First-principles data

formula	symmetry	functional	remark	result
RbTl2InCl4	P2/m	r2SCAN+rVV10	-	n-type DOS effective mass 0.69 m0; CB effective density of states at 300 K 1.4e+19 cm⁻³; spacing of the two lowest CBs 0.32 eV; hole effective mass 0.45 m0; hole DOS mass mdh 0.53 m0; hole effective density of states (Nv) at 300 K 9.6e+18 cm⁻³
Ta4C3	R3m	r2SCAN	-	tantalum 5d density of states at the Fermi energy per eV per tantalum atom 0.27; carbon 2p density of states at the Fermi energy per eV per carbon atom 0.065
Ba2Pd6AgGe	C2/m	r2SCAN	metallic, and in good metals electrons carry most of the heat	B/G 2.57; longitudinal speed of sound 3.66 km/s; transverse elastic wave velocity vt 1.85 km/s; average sound velocity 2.08 km/s; T_Debye 220 K; glass limit of κ_lat 0.52 W/mK
La3IrIn	P21/m	r2SCAN	-	C11 77.7 GPa; C12 31.4 GPa; C13 28.0 GPa; C22 58.7 GPa; C23 30.9 GPa; C33 66.4 GPa
MnNi14Cu	P4/mmm	r2SCAN	-	m(Mn) 3.51 Bohr magnetons
CrTiF6	P-1	r2SCAN+U shifted to the HSE06 gap	-	RI at 589 nm (almost normal to the bc plane) 1.60; n(589 nm) at 38° from the b axis 1.67; index of refraction at 589 nm for light polarized 38° from the c-axis 1.77
Hf3VMn8	Cm	r2SCAN	-	m(V) -2.14 Bohr magnetons
KRhHCl6	P1	r2SCAN+rVV10	-	volume per atom 23.7 Å³/atom